DFT results

Within DFT (r2SCAN), Os₂Al₃ in I4/mmm is found to have a theoretical bandgap energy of 0.00 eV.
Within DFT (r2SCAN), Ca₃ScAlSiS₈ in Pc is found to have a ρ_calc of 2.36 g cm⁻³, an energy relative to the most stable decomposition products of 0 meV atom⁻¹ and a cohesive energy Ec of 4.88 eV per atom.
Ba₂Cu₂O₃ in C2/m was studied in DFT (r2SCAN), where its heat of formation equals -1.83 eV per atom.
Within r2SCAN+U, Sr₂FeScO₅ in P2₁/c is found to have a V/N of 14.2 Å3/atom.
Within revTPSS, Sr₄Sb₂O in I-42d is found to have a heat of formation of -1.41 eV per atom.
A neutral O vacancy in silica in P6₂22 was studied in DFT (r2SCAN), where its total magnetic moment change ΔM upon vacancy formation equals 0.00 μB.
Within DFT (r2SCAN), TaMoC₂ in P6₃/mmc is found to have a shear modulus of 167 GPa and a Young's modulus (Y) of 430 GPa.
BaLa₉Ge₂S₈ in P4/nmm was studied in DFT (r2SCAN), where its V/N equals 27.3 Å3/atom.
Within an optimally tuned hybrid with spin-orbit coupling, monoclinic lutetia in C2/m is found to have a theoretical bandgap energy of 6.54 eV. Experimentally, Lu2O3 (cubic, Ia-3) has a band gap of 5.8 eV.
ordered Sn₁.₅Si₀.₅O₆P in P1 was studied in DFT (r2SCAN), where its V/N equals 13.6 Å3/atom.
The (2 0 1) face of Mg₁₄Cd₆Zn₁₄SnSe₃₅ in Cm was studied in DFT (r2SCAN), where its E_surf equals 0.50 J/m².
Within r2SCAN+rVV10, PdMo13S26 in R3 is found to have a ρ_calc of 4.90 g cm⁻³, an energy relative to the most stable decomposition products of 27 meV atom⁻¹ and a cohesive energy Ec of 5.00 eV per atom.
The (01-13) face of ScHfN₂ in P-3m1 was studied in DFT (r2SCAN), where its work function φ equals 2.98 eV.
Within r2SCAN+U, Zn₅Ni₂₄RuO₃₀ in C2/m is found to have a maximum atomic magnetic moment μ_max of 1.67 μB, a magnetization of 0.00 T and a ferromagnetic stabilization energy relative to the lowest competing magnetic order of -79.5 meV per magnetic atom.
Within DFT (r2SCAN), Nb₆AuBi in Pmma is found to have a heat of formation of 0.02 eV per atom.
Within DFT (r2SCAN), LiMg₉Zr₁₀N₂₀ in I-4 is found to have a net magnetic moment μ of 0.00 μ_B/atom.